Formula & Symmetry & System & Theory & Remark & Result \\
\hline
aqueous conversion of [HfF3(OH)(H2O)2] (octahedral, singlet) to [HfF3(OH)(H2O)3] (capped octahedral, singlet) & - & balanced by liquid water & ωB97M-V/SMD//B3LYP-D4 with no outer waters & not checked against measurements & change in standard Gibbs free energy at 25 °C 28.6 kJ mol⁻¹ \\
gas-phase dissociative electron attachment e⁻ + ZnH(SMe) → Zn(SMe) + H⁻ & - & - & ωB97M-V//ωB97X-D3(BJ) & not checked against measurements & reaction threshold energy from thermochemistry at 0 K 2.58 eV \\
Zn$_4$SeS$_3$ & P$\bar{4}$3m, cubic & As-on-Se substitution (AsSe), an ordered alloy & DD-RSH-CAM & - & d$_{min}$(As–S), q = +3 2.28 angstrom; off-centre displacement of the As atom at charge +3 1.42 angstrom; d$_{min}$(As–S), q = +2 2.27 angstrom; off-centre displacement of the As atom at charge +2 0.89 angstrom; d$_{min}$(As–S), q = +1 2.36 angstrom; off-centre displacement of the As atom at charge +1 0.71 angstrom \\
rutile TiO$_2$–SiO$_2$ with (110) superlattice ordering & - & 1 and 1 cation planes in turn, stress-free, space group Pmm2, the ideal rutile cell's axes a ≤ b, single domain at 0 K and fixed strain & r²SCAN+rVV10 with PBEsol's Born charges and ε∞ & this method missed its lab check; the cell is polar, so this may be a frozen ferroelectric's response; undoped rutile TiO2 comes out much too soft & out-of-plane dielectric constant between fields of ±1 MV/cm 24.9; electric-field-induced polarisation along the stacking direction at 1 MV/cm 2.12 μC/cm2; energy storage density at 1 MV/cm perpendicular to the layers 1.06 J/cm³ \\